DFT results

Task: estimate the r2SCAN result for Y:HfO2 in the antipolar Pbca phase, 6.25 cation% Y, with compensating V_O on 1.56% of O sites (clamped to the polar phase's (001) plane at -1% biaxial strain, in its own lowest orientation, one quasi-random Hf30Y2O63 cell) (remark: not checked against measurements).
Answer: smallest pseudocubic lattice constant 4.995 angstrom, intermediate edge length of the pseudocubic cell 5.113 angstrom and largest pseudocubic lattice parameter 5.208 angstrom

Q: What does r2SCAN give for Be:HfO2 in the antipolar Pbca phase, 3.12 cation% Be, with compensating V_O on 1.56% of O sites (clamped to the polar phase's (001) plane at +2% biaxial strain, in its own lowest orientation, one quasi-random Hf31BeO63 cell) (remark: not checked against measurements)?
A: The smallest pseudocubic lattice constant is 4.935 angstrom, the intermediate edge length of the pseudocubic cell is 5.146 angstrom and the largest pseudocubic lattice parameter is 5.353 angstrom.

Task: estimate the r2SCAN+rVV10 result for m-phase ZrO2 (P21/c) containing aluminum at 3.12% and vanadium at 3.12% of all cations (stress-free, one quasi-random Zr30AlVO64 cell) (remark: not checked against measurements).
Answer: smallest pseudocubic lattice constant 5.125 angstrom, intermediate edge length of the pseudocubic cell 5.165 angstrom and largest pseudocubic lattice parameter 5.335 angstrom

Task: estimate the r2SCAN result for orthorhombic antipolar Hf0.75Zr0.25O2 (space group No. 61, Pbca) containing silicon on 6.25% of its cation sites (stress-free, one quasi-random Hf23Zr7Si2O64 cell) (remark: not checked against measurements).
Answer: smallest pseudocubic lattice constant 4.999 angstrom, intermediate edge length of the pseudocubic cell 5.068 angstrom and largest pseudocubic lattice parameter 5.197 angstrom